Simulation summary

When neutral antisite Sc on the Al sublattice (ScAl) (site 3 of 4) in InScAl4N6 (indium scandium aluminum nitride) [P3m1, trigonal] (36-atom cell, μi = μi(pure element)) is calculated with MACE-MPA-0 (machine-learned potential), the defect formation energy is -0.26 eV.
When an Al dopant on a Zn site (AlZn) (site 1 of 2) in CdZn2In2O6 (cadmium zinc indium oxide) [R3m, rhombohedral] (substitution level 1/8) is calculated with vdW-DF-cx (remark: doubtful: it includes the strain energy of another functional's geometry), the substitution energy is -3.73 eV.
When MnFe2Co [Imma] is calculated with PBE (remark: doubtful: it includes the strain energy of another functional's geometry), the energy of mixing from MnFe3 and MnCo3 in the P4/mmm structure is -32.29 meV/atom.
When β-tin(IV) nitride is calculated with HSE06@PBE, the theoretical widest gap near the Fermi level is 1.315 eV and the theoretical gap between filled and empty levels is 1.315 eV. As measured, Sn3N4 (γ, spinel, Fd-3m) has a band gap of 1.55 eV.